Computed values

* ordered Ga<sub>0.5</sub>Sc<sub>0.5</sub>N (Cm, No. 8): GGA-PBE electron effective mass 0.36 m_e
* α-NaH<sub>2</sub>N, +1.5% [001] uniaxial strain: PBEsol+D3(BJ) electron effective mass 0.40 m_e
* CaZrO3 (P4mm): GGA-PBE electron effective mass 0.70 m_e
* HgZn5Te6 (Cm), -2% biaxial strain in the (100) plane: r²SCAN electron effective mass 0.10 m_e
* ordered Cd<sub>0.5</sub>Zn<sub>0.5</sub>S (P3m1, No. 156), (0001)-plane biaxial strain: +2%: PBE+U electron effective mass 0.16 m_e
* copper(I) tetrafluoroborate (Cmcm, No. 63): LAK electron effective mass 0.77 m_e
* LaLuO3 (P3m1): WC (remark: doubtful) electron effective mass 1.21 m_e
* Ta3NbO10 (Pmm2), +1.5% biaxial strain in the (001) plane, other dimensions held: GGA-PBE electron effective mass 0.61 m_e